Within r2SCAN, the Au3Os2Nb4Ta6(0 0 1) surface (Cmmm, orthorhombic) is found to have a surface energy of 2.6 J/m2.
Within r2SCAN, the Rh3HfB(1 1 0) surface (Pm-3m, cubic) is found to have a surface energy of 2.5 J/m2.
Within r2SCAN, the L12 AlZr3(2 1 1) surface is found to have a surface energy of 1.9 J/m2.
the CdZr3(1 1 0) surface (P4/mmm, tetragonal) was studied in r2SCAN, where its surface energy equals 1.6 J/m2.
the hexagonal Laves phase Os2Y(10-10) surface was studied in r2SCAN, where its surface energy equals 2.2 J/m2.
the IrLi(0001) surface (P-6m2, hexagonal) (another termination) was studied in PBE, where its surface energy equals 1.7 J/m2.
the ordered Hf0.5Ti0.5IrSn(10-11) surface (P-6, hexagonal) was studied in r2SCAN, where its surface energy equals 1.5 J/m2.
Within r2SCAN, the ReScSi(10-10) surface (P-62m, hexagonal) is found to have a surface energy of 2.3 J/m2.
the perovskite-type Rh3YB(1 0 0) surface was studied in r2SCAN, where its surface energy equals 2.2 J/m2.
The (110) surface of NbTc2Sb (Fm-3m) was studied in r2SCAN+rVV10, where its surface energy equals 2.4 J/m2.
Within r2SCAN, the Ga2Pd2Y(1 0 3) surface (I4/mmm, tetragonal) is found to have a surface energy of 1.2 J/m2.
Within r2SCAN, the (210) surface of B2 ScAl (Pm-3m) is found to have a surface energy of 1.6 J/m2.
Within r2SCAN+rVV10, the Bi2OCl2F2(4 0 -1) surface (C2/m, monoclinic) is found to have a surface energy of 0.3 J/m2.
Within r2SCAN, the NiAs-type BiRh(10-11) surface (P63/mmc, hexagonal) (another termination) is found to have a surface energy of 1.1 J/m2.
Within r2SCAN, the Sn2IrOsNb2(01-12) surface (R3m, rhombohedral) is found to have a surface energy of 1.8 J/m2.
Within r2SCAN, the (103) surface of V2Al (I4/mmm) is found to have a surface energy of 2.2 J/m2.
The (110) surface of Nb3Ru5B2 (P4/mbm) was studied in r2SCAN, where its surface energy equals 3.0 J/m2.
the SnAgLu(10-11) surface (P63mc, hexagonal) was studied in r2SCAN, where its surface energy equals 1.3 J/m2.
Within r2SCAN, the beta-MoB(1 1 1) surface (Cmcm, orthorhombic) is found to have a surface energy of 2.6 J/m2.
Within r2SCAN, the hcp Tc(0001) surface (P63/mmc, hexagonal) is found to have a surface energy of 2.3 J/m2.
The (11-20) surface of δ-Pd2Al3 (P-3m1) was studied in r2SCAN, where its surface energy equals 1.5 J/m2.
Within r2SCAN, the (211) surface of B2 AuZn (Pm-3m) is found to have a surface energy of 0.9 J/m2.
the VTaSi(0 0 1) surface (I4/mmm, tetragonal) was studied in r2SCAN, where its surface energy equals 2.5 J/m2.
the antiperovskite ZnMn3N(1 0 0) surface was studied in r2SCAN, where its surface energy equals 1.3 J/m2.
Within r2SCAN, the CsCl-type PtSc(2 1 1) surface is found to have a surface energy of 1.4 J/m2.
the Cu2MgSi2(1 0 1) surface (I4/mmm, tetragonal) (another termination) was studied in r2SCAN, where its surface energy equals 1.2 J/m2.
Within r2SCAN, the (331) surface of CaF2 (Fm-3m) is found to have a surface energy of 0.7 J/m2. In experiments on CaF2 (fluorite, Fm-3m), the surface energy is 0.45 J/m² (controlled cleavage).
the InLa3B(2 1 0) surface (Pm-3m, cubic) was studied in r2SCAN, where its surface energy equals 0.8 J/m2.
Within r2SCAN, the (331) surface of Y2RhPd (Fm-3m) is found to have a surface energy of 1.3 J/m2.
Within r2SCAN, the InMgLa(11-20) surface (P-62m, hexagonal) is found to have a surface energy of 1.0 J/m2.
the InAs(1 1 0) surface was studied in PBE, where its surface energy equals 0.5 J/m2. Experiment gives the (110) surface of InAs (F-43m) a surface energy of 0.43 J/m² (single crystal, (110) face, indentation).
The (103) surface of α-MoSi2 (I4/mmm) was studied in r2SCAN, where its surface energy equals 2.4 J/m2.